Calculated properties

yuanjiangite (AuSn), (20-21) face / RPBE / E_vac − E_F: 4.21 eV